First-principles data

## MoB<sub>2</sub>O<sub>6</sub> [Ibam]
DFT-r2SCAN results
shear modulus μ: 32.6 GPa
Young's modulus of elasticity: 83.3 GPa
Poisson's ratio: 0.28
density ρ: 3.54 g cm⁻³
K: 60.6 GPa
universal anisotropy index A^U: 1.9

## tetragonal NdFe2Si2 [I4/mmm, tetragonal]
DFT-r2SCAN results
shear modulus μ: 70.2 GPa
Young's modulus of elasticity: 176 GPa
Poisson's ratio: 0.26
density ρ: 6.29 g cm⁻³
K: 121 GPa
universal anisotropy index A^U: 0.27

## CaIrSi [P4/nmm]
DFT-r2SCAN results
shear modulus μ: 57.7 GPa
Young's modulus of elasticity: 140 GPa
Poisson's ratio: 0.21
density ρ: 7.33 g cm⁻³
K: 68.2 GPa
universal anisotropy index A^U: 1.7

## Ca<sub>2</sub>Rh<sub>2</sub>ZnAl [Ibam]
DFT-r2SCAN results
shear modulus μ: 25.9 GPa
Young's modulus of elasticity: 68.1 GPa
Poisson's ratio: 0.32
density ρ: 5.23 g cm⁻³
K: 61.6 GPa
universal anisotropy index A^U: 0.63

## Ca<sub>2</sub>Pd<sub>12</sub>P<sub>7</sub> [P-3]
DFT-r2SCAN results
shear modulus μ: 33.7 GPa
Young's modulus of elasticity: 93.8 GPa
Poisson's ratio: 0.39
density ρ: 7.98 g cm⁻³
K: 139 GPa
universal anisotropy index A^U: 0.33

## Rb<sub>2</sub>MnCl<sub>4</sub> [I4/mmm]
r2SCAN+U+rVV10 results
shear modulus μ: 10.8 GPa
Young's modulus of elasticity: 28.3 GPa
Poisson's ratio: 0.31
density ρ: 3.02 g cm⁻³
K: 25.3 GPa
universal anisotropy index A^U: 1.4
lab value: density = 2.96 g/cm³ (K2NiF4 type, pycnometry)

## Hf<sub>2</sub>TiNi<sub>3</sub>PdAs<sub>4</sub> [Pm]
DFT-r2SCAN results
shear modulus μ: 70.3 GPa
Young's modulus of elasticity: 182 GPa
Poisson's ratio: 0.29
density ρ: 9.43 g cm⁻³
K: 145 GPa
universal anisotropy index A^U: 0.11

## PbSb2O6-type CaSb<sub>2</sub>O<sub>6</sub> [P-31m]
DFT-r2SCAN results
shear modulus μ: 57.4 GPa
Young's modulus of elasticity: 147 GPa
Poisson's ratio: 0.28
density ρ: 5.24 g cm⁻³
K: 96.8 GPa
universal anisotropy index A^U: 0.89

## BaMnSe3 [C2/c]
r2SCAN+rVV10 results
shear modulus μ: 9.9 GPa
Young's modulus of elasticity: 27.7 GPa
Poisson's ratio: 0.40
density ρ: 5.67 g cm⁻³
K: 43.4 GPa
universal anisotropy index A^U: 32

## LaCoAl<sub>2</sub> [Cmcm]
DFT-r2SCAN results
shear modulus μ: 44.2 GPa
Young's modulus of elasticity: 111 GPa
Poisson's ratio: 0.25
density ρ: 5.50 g cm⁻³
K: 66.5 GPa
universal anisotropy index A^U: 1.4

## Ca<sub>2</sub>MnVO<sub>7</sub> [Cm]
r2SCAN+U results
shear modulus μ: 30.6 GPa
Young's modulus of elasticity: 81.3 GPa
Poisson's ratio: 0.33
density ρ: 3.10 g cm⁻³
K: 77.5 GPa
universal anisotropy index A^U: 1.6

## VP3 [Imm2]
DFT-r2SCAN results
shear modulus μ: 111 GPa
Young's modulus of elasticity: 259 GPa
Poisson's ratio: 0.17
density ρ: 4.21 g cm⁻³
K: 127 GPa
universal anisotropy index A^U: 0.53

## HfGe(BO<sub>3</sub>)<sub>2</sub> [R-3]
DFT-r2SCAN results
shear modulus μ: 56.0 GPa
Young's modulus of elasticity: 147 GPa
Poisson's ratio: 0.31
density ρ: 5.50 g cm⁻³
K: 123 GPa
universal anisotropy index A^U: 1.2

## ScSb3Te6 [R-3m]
r2SCAN+rVV10 results
shear modulus μ: 19.0 GPa
Young's modulus of elasticity: 47.0 GPa
Poisson's ratio: 0.24
density ρ: 6.03 g cm⁻³
K: 27.8 GPa
universal anisotropy index A^U: 1.4

## MnPt6Zn [P4/mmm]
DFT-r2SCAN results
shear modulus μ: 84.1 GPa
Young's modulus of elasticity: 225 GPa
Poisson's ratio: 0.34
density ρ: 18.1 g cm⁻³
K: 231 GPa
universal anisotropy index A^U: 0.37

## Sr<sub>2</sub>ZnAl<sub>2</sub> [C2/m]
DFT-r2SCAN results
shear modulus μ: 22.8 GPa
Young's modulus of elasticity: 56.6 GPa
Poisson's ratio: 0.24
density ρ: 3.55 g cm⁻³
K: 36.2 GPa
universal anisotropy index A^U: 0.37